When Ga$_\text{i}$ migration in zirconium diboride (space group P6/mmm) is calculated with r²SCAN, the Ga magnetic moment in the lowest-energy configuration is 0 μ_B, the defect relaxation volume in the ground state is 23.6 Å^3, the minimum Ga-B distance in the ground state is 2.04 Å and the minimum Ga-Zr distance in the ground state is 2.63 Å.
We ran r²SCAN on Ga$_\text{i}$ migration in vanadium aluminum carbide (space group P6$_3$/mmc) and found that its Ga magnetic moment in the lowest-energy configuration is 0 μ_B, its defect relaxation volume in the ground state is 14.9 Å^3, its minimum Ga-Al distance in the ground state is 2.23 Å and its minimum Ga-V distance in the ground state is 2.68 Å.
When Ga diffusion by exchange with a vacancy in pentatitanium trisilicide (space group P6$_3$/mcm) (on Ti's site, paired with a vacancy of Ti) is calculated with r²SCAN, the Ga magnetic moment at the saddle point is 0 μ_B, the relaxation volume ΔV$_{rel}$ at the transition state is 2.2 Å^3, the d$_{min}$(Ga-Si) at the TS is 2.54 Å and the d$_{min}$(Ga-Ti) at the TS is 2.72 Å.
We ran r²SCAN on an added Ga atom in TaSi2 (space group P6222) (having taken the site of one Si, which it pushed off) and found that its magnetic moment on the Ga atom is 0 μ_B, its relaxation volume ΔV$_{rel}$ is 20.3 Å^3, its nearest Ga–Si separation is 2.24 Å and its nearest Ga–Ta separation is 2.52 Å.